First-principles data

compound & space group & case & method & remark & result \\
\hline
MgNb2Ni3 & P4/mmm, no. 123 & in the unit cell of MgNb2Ir3 & HISS & - & density of states within about 0.2 eV of the Fermi level 0.793 states/eV per atom \\
PPtY2 & Amm2, no. 38 & in the unit cell of Ca2PtP & DFT (LDA) & - & density of states within about 0.2 eV of the Fermi level 0.543 states/eV per atom; mean Fermi velocity 3.447 10⁵ m/s \\
CdCuFTe & P4/nmm, no. 129 & - & DFT-PBEsol & - & density of states within about 0.2 eV of the Fermi level 0.268 states/eV per atom; elastic constant C11 104.9 GPa; elastic constant C12 58.31 GPa; elastic constant C13 49.33 GPa; elastic constant C33 82.27 GPa; elastic constant C44 6.65 GPa \\
CoMoRu4 & R3, no. 146 & (0001) in-plane biaxial strain of +0.8% & DFT-r2SCAN & - & density of states within about 0.2 eV of the Fermi level 1.168 states/eV per atom; energy relative to the unstrained cell 3.020 meV/atom; mean in-plane stress, positive in tension 4.478 GPa \\
SiC & Amm2 & - & MS1 & - & density of states within about 0.2 eV of the Fermi level 0.153 states/eV per atom \\
AuC2InTi4 & P-6m2, no. 187 & - & HISS & doubtful: the average over energy may be far from the value at the Fermi level itself, and can even change the other way & density of states within about 0.2 eV of the Fermi level 0.487 states/eV per atom \\
Ni4SeTe3 & R3m, no. 160 & - & TASK & - & density of states within about 0.2 eV of the Fermi level 0.859 states/eV per atom \\
Sn5Ge4Si & R3m & - & DFT (LDA) & - & density of states within about 0.2 eV of the Fermi level 0.096 states/eV per atom \\
HfNZr3 & Pm-3m, no. 221 & - & TM & - & density of states within about 0.2 eV of the Fermi level 0.854 states/eV per atom \\
CuPdTi & I4mm, no. 107 & in the unit cell of HfPdCu & DFT-PBEsol & - & density of states within about 0.2 eV of the Fermi level 0.649 states/eV per atom; mean Fermi velocity 2.780 10⁵ m/s; Drude plasma energy (mean over directions) 3.418 eV; Drude plasma energy (in the basal plane) 3.538 eV; Drude plasma energy (along c) 3.167 eV; resistivity times mean free path, ρλ (mean over directions) 15.26 10⁻¹⁶ Ω m² \\
W4C3 & Cmmm & on the lattice of V4C3 & r²SCAN+SOC & - & density of states within about 0.2 eV of the Fermi level 0.313 states/eV per atom \\
C3SiTiV & P3m1, no. 156 & pressure: 3 GPa & BEEF-vdW & - & density of states within about 0.2 eV of the Fermi level 0.445 states/eV per atom \\
MoV5 & C2/m, no. 12 & - & WC & - & density of states within about 0.2 eV of the Fermi level 1.439 states/eV per atom \\
InSTl & Cmcm, no. 63 & (001) in-plane biaxial strain of -0.8% & r²SCAN+SOC & - & density of states within about 0.2 eV of the Fermi level 0.166 states/eV per atom \\
TaW3 & Cmcm, no. 63 & - & vdW-DF-cx & - & density of states within about 0.2 eV of the Fermi level 0.369 states/eV per atom \\
CuGaO6W2 & R3, no. 146 & (0001) in-plane biaxial strain of +1.6% & rev-vdW-DF2 & - & density of states within about 0.2 eV of the Fermi level 0.555 states/eV per atom \\